Simulation summary

According to G0W0@ωB97X-D3(BJ)//ωB97X-D3(BJ), gaseous In(C5Me5) (name: (pentamethylcyclopentadienyl)indium) (remark: not checked against measurements) has an ionisation energy of occupied level 14, counted from the highest, degenerate levels grouped of 22.3 eV, an ionisation energy of occupied level 15, counted from the highest, degenerate levels grouped of 22.9 eV, an ionisation energy of occupied level 16, counted from the highest, degenerate levels grouped of 23.0 eV, an ionisation energy of occupied level 17, counted from the highest, degenerate levels grouped of 23.1 eV, an ionisation energy of occupied level 18, counted from the highest, degenerate levels grouped of 23.1 eV and an ionisation energy of occupied level 19, counted from the highest, degenerate levels grouped of 24.1 eV.
According to G0W0@ωB97X-D3(BJ)//ωB97X-D3(BJ), gaseous Ga(OAc)3 (name: tris(acetato)gallium) (remark: not checked against measurements) has an ionisation energy of occupied level 14, counted from the highest, degenerate levels grouped of 16.7 eV, an ionisation energy of occupied level 15, counted from the highest, degenerate levels grouped of 17.1 eV, an ionisation energy of occupied level 16, counted from the highest, degenerate levels grouped of 18.6 eV, an ionisation energy of occupied level 17, counted from the highest, degenerate levels grouped of 19.2 eV, an ionisation energy of occupied level 18, counted from the highest, degenerate levels grouped of 24.5 eV and an ionisation energy of occupied level 19, counted from the highest, degenerate levels grouped of 24.6 eV.
According to G0W0@ωB97X-D3(BJ)//ωB97X-D3(BJ), gaseous TeI4 (name: tellurium tetraiodide) (remark: not checked against measurements) has an ionisation energy of occupied level 14, counted from the highest, degenerate levels grouped of 24.0 eV.
At the G0W0@ωB97X-D3(BJ)//ωB97X-D3(BJ) level, gaseous ZnCl(OCH2CF3) (name: chloro(2,2,2-trifluoroethoxo)zinc) (remark: not checked against measurements) shows an ionisation energy of occupied level 14, counted from the highest, degenerate levels grouped of 19.5 eV, an ionisation energy of occupied level 15, counted from the highest, degenerate levels grouped of 20.7 eV, an ionisation energy of occupied level 16, counted from the highest, degenerate levels grouped of 22.7 eV, an ionisation energy of occupied level 17, counted from the highest, degenerate levels grouped of 24.8 eV, an ionisation energy of occupied level 18, counted from the highest, degenerate levels grouped of 25.1 eV and an ionisation energy of occupied level 19, counted from the highest, degenerate levels grouped of 31.2 eV.